Simulation summary

1. defect chalcopyrite manganese gallium selenide, -3.6% biaxial strain in the (001) plane, other dimensions held: PBEsol+DMFT largest long-lived d-shell local moment in the paramagnetic state 4.778 Bohr magnetons, largest instantaneous d-shell moment m_inst 4.802 Bohr magnetons
2. YPdAg4 intermetallic in F-43m: r²SCAN+SOC formation enthalpy -0.23 eV per atom
3. cubic perovskite CaFeO3 in Pm-3m: HSE cell volume per atom 10.7 Å³ per atom
4. Heusler NbCo2Al in Fm-3m, +4.5% shear strain between [001] and [110]: HSE computed band gap 0.00 eV
5. HZO in P21/m: r²SCAN computed minimum direct band gap 5.009 eV
6. VFe3 in Pm-3m, +1% uniaxial strain along [111], other dimensions held: CHGNet 0.3.0 (machine-learned potential) E(ε) − E(0) 0.971 meV atom⁻¹, axial stress under uniaxial loading (tensile positive) 2.251 GPa
7. InLa2SbTe6 in Cm: r²SCAN+D3(BJ) formation enthalpy -0.96 eV per atom
8. Ge2SeTe in R3m, +3% uniaxial strain along [1-100]: rVV10 (remark: without LO-TO splitting) maximum zone-center phonon frequency (no LO-TO splitting) 194 cm-1
9. PtNiCu2 in I-4m2: r²SCAN (remark: doubtful) avg. Fermi velocity vF 2.026 10⁵ m/s
10. dysprosium tungsten oxide (DyWO4) in Cmmm: PBEsol+U D(E) averaged from about 0.2 eV below to about 0.2 eV above EF 0.164 states/eV per atom, spin polarisation of the electronic states near the Fermi level -72.57 %, largest atomic spin magnetic moment 4.908 Bohr magnetons
11. MgCd2Zn2Te5 in R3m: PET-OMat-S (machine-learned potential) formation enthalpy -0.53 eV per atom
12. lithium silver indium sulfide (LiAgIn2S4) in I-4: r²SCAN cell volume per atom 23.7 Å³ per atom